{"formula": "Pt₃PdSi₄", "sg": "#6", "case": "biaxial ε_∥ = +2.4%, (100) plane", "xc": "DFT-PBEsol", "electronic DOS in a window of about ±0.2 eV centered on the Fermi energy [states/eV per atom]": 0.258, "strain energy [meV atom⁻¹]": 15.25, "average in-plane stress (tensile positive) [GPa]": 6.623}
{"formula": "CuPtInPb", "sg": "#216", "xc": "DFT-PBE", "electronic DOS in a window of about ±0.2 eV centered on the Fermi energy [states/eV per atom]": 0.535, "mean carrier speed at the Fermi energy [10⁵ m/s]": 7.662}
{"formula": "Ni₂GaSb", "sg": "#31", "case": "+2.4% [001] uniaxial strain, lateral dimensions fixed", "xc": "DFT-PBE", "electronic DOS in a window of about ±0.2 eV centered on the Fermi energy [states/eV per atom]": 0.341}
{"formula": "PtPdSTe", "sg": "#160", "xc": "rev-vdW-DF2", "electronic DOS in a window of about ±0.2 eV centered on the Fermi energy [states/eV per atom]": 0.560, "mean carrier speed at the Fermi energy [10⁵ m/s]": 5.540}
{"formula": "Ni₃In₂Sb₂", "sg": "#12", "xc": "WC", "electronic DOS in a window of about ±0.2 eV centered on the Fermi energy [states/eV per atom]": 0.414}
{"formula": "ZnSiN₂", "sg": "#187", "xc": "DFT (LDA)", "electronic DOS in a window of about ±0.2 eV centered on the Fermi energy [states/eV per atom]": 0.392, "mean carrier speed at the Fermi energy [10⁵ m/s]": 3.448}
{"formula": "β-LiPb", "case": "uniaxial strain ε = -3.6% along [110]", "xc": "DFT (r2SCAN)", "electronic DOS in a window of about ±0.2 eV centered on the Fermi energy [states/eV per atom]": 0.326, "mean carrier speed at the Fermi energy [10⁵ m/s]": 14.44, "strain energy [meV atom⁻¹]": 2.063, "uniaxial stress (+ tensile, − compressive) [GPa]": -1.736}
{"formula": "NbWMo", "sg": "Fmm2", "case": "+2.4% biaxial strain in the (001) plane", "xc": "optB88-vdW", "electronic DOS in a window of about ±0.2 eV centered on the Fermi energy [states/eV per atom]": 0.509, "mean carrier speed at the Fermi energy [10⁵ m/s]": 7.852}
{"formula": "rock-salt GeC", "case": "biaxial ε_∥ = +3%, (001) plane", "xc": "DFT (r2SCAN)", "electronic DOS in a window of about ±0.2 eV centered on the Fermi energy [states/eV per atom]": 0.419, "mean carrier speed at the Fermi energy [10⁵ m/s]": 6.931, "strain energy [meV atom⁻¹]": 16.36, "average in-plane stress (tensile positive) [GPa]": 8.433}
{"formula": "PtNiSi₂", "sg": "#31", "case": "+3% [010] uniaxial strain, lateral dimensions fixed", "xc": "optB88-vdW", "electronic DOS in a window of about ±0.2 eV centered on the Fermi energy [states/eV per atom]": 0.283}
{"formula": "TaMoN2", "sg": "Imm2", "xc": "PW91", "electronic DOS in a window of about ±0.2 eV centered on the Fermi energy [states/eV per atom]": 0.358, "mean carrier speed at the Fermi energy [10⁵ m/s]": 4.830}
{"formula": "Ru₃Pt", "sg": "#187", "case": "biaxial ε_∥ = -1.5%, (0001) plane", "xc": "TPSS", "electronic DOS in a window of about ±0.2 eV centered on the Fermi energy [states/eV per atom]": 1.026}
{"formula": "TaGe", "sg": "#216", "xc": "DFT-PBE", "electronic DOS in a window of about ±0.2 eV centered on the Fermi energy [states/eV per atom]": 0.829, "mean carrier speed at the Fermi energy [10⁵ m/s]": 3.787, "elastic constant C11 [GPa]": 98.54, "elastic constant C12 [GPa]": 84.59, "elastic constant C44 [GPa]": -10.99}
{"formula": "B31 NiSi", "case": "shear strain of +3% between the [010] and [100] directions", "xc": "DFT-PBEsol", "electronic DOS in a window of about ±0.2 eV centered on the Fermi energy [states/eV per atom]": 0.264, "strain energy [meV atom⁻¹]": 4.694, "shear component of the stress tensor [GPa]": 4.224}
{"formula": "HfTaCN", "sg": "R3m", "case": "on the lattice of HfZrCN", "xc": "DFT (r2SCAN)", "electronic DOS in a window of about ±0.2 eV centered on the Fermi energy [states/eV per atom]": 0.315, "mean carrier speed at the Fermi energy [10⁵ m/s]": 7.085}
{"formula": "LaHfCoAu", "sg": "Amm2", "xc": "DFT-PBEsol", "electronic DOS in a window of about ±0.2 eV centered on the Fermi energy [states/eV per atom]": 0.799, "mean carrier speed at the Fermi energy [10⁵ m/s]": 3.412}